* Ti5Si3 in P63/mcm, Cl on Si's site: RPBE + defect scattering theory (remark: not checked against measurements; only the initial slope, as a whole at.% may add far less) residual resistivity in the dilute limit (averaged over directions) 22.7 μΩ cm per at.%
* Ir(111), with a quarter layer of O in fcc hollows (2×2), surface O atom (bonded to Ir, and to P of the adsorbate; 0.9 Å above the adsorbate-free surface's top heavy atom) beside reacted PCl3 (split into Cl2P (on Ir and O) and Cl (on Ir)), coverage 0.98 per nm²: PBEsol ΔSCF on r2SCAN+rVV10 geometries (remark: its lab check passed, but had no case like this; other products may be lower) core-level O 1s binding energy (from the Fermi level, calibrated to one measured line) 530.48 eV
* β-silicon nitride, phosphorus-on-silicon substitution next to the oxygen interstitial, minimum-energy configuration at every charge state: HSE06 (remark: the pair may not be bound; it may have changed its form; not checked against measurements) change in formation energy at -2% biaxial strain in the (001) plane (charge +1, Fermi level at the valence band top) 129 meV
* the gas-phase reaction Te(SiMe3)2 + H2O → Te(SiMe3)(OH) + SiHMe3: transition-state theory on ωB97M-V//PBE0-D3(BJ) (remark: not checked against measurements; the barrier from the reactants' complex may be much higher) log10 of the rate per molecule in s⁻¹ under 100 Pa of the co-reactant (200 °C) -31.4, log10 of the rate per molecule in s⁻¹ under 100 Pa of the co-reactant (300 °C) -25.4, log10 of the rate per molecule in s⁻¹ under 100 Pa of the co-reactant (400 °C) -21.2
* IGZO (InGaZnO₄) in P2/m, silicon-on-gallium substitution next to the fluorine interstitial, Ga and Zn ordered in rows, charge +1, spin 1/2, about C1 symmetry, nucleus: O with 1 Ga at 1.87 Å and 2 Zn at 1.96 to 2.05 Å, 2.25 Å from the atom with the most spin: HSE06 (remark: a lower, rearranged state exists) isotropic ¹⁷O hyperfine coupling a -77.8 MHz, axial ¹⁷O hyperfine coupling b (A∥ = a + 2b) -53.7 MHz, quadrupole coupling eQVzz/h of ¹⁷O -4.30 MHz, field-gradient asymmetry η 0.76, net spin on the atom (in its Voronoi cell) 0.322 electrons, net s spin on the atom (in its PAW sphere) 0.012 electrons
* bare W(110) slab, reaction MoCl5 → MoCl4* + Cl* at a full inhibitor layer of p-toluidine (bound by toluidine → C7H8N* + ½ H2; 2.0 per nm²), less one molecule per cell,, simulation cell cross-section 1.48 nm²: optB88-vdW//r2SCAN+rVV10 (remark: not checked against measurements; other bonds change too) reaction energy (from the separated reactants to the adsorbed products) -7.10 eV
* two-Si-backed N dangling-bond trap near Si₃N₄ on polar-face Al₀.₂₅Ga₀.₇₅N, 4.8 Å into the amorphous Si3N4 from interface 2, the N face, (000-1), of Al0.25Ga0.75N against Si3N4, total charge 0, reaction: N• + H2 → N-H + H: HISS + transition-state theory with a kT/h prefactor (remark: one path at one site in one model; not checked against measurements) log10 of the zero-point-corrected reverse rate per second (at 125 °C) 5.7, log10 of the zero-point-corrected reverse rate per second (at 400 °C) 8.9
* amorphous-phase Ga₂O₃, O atom (bonded to 3 Ga at 1.88 to 1.91 Å), defect-free quenched configuration #4: r²SCAN (remark: such values missed their lab check; a learned potential made the glass) quadrupole coupling C_Q of ¹⁷O 6.02 MHz, field-gradient asymmetry η 0.38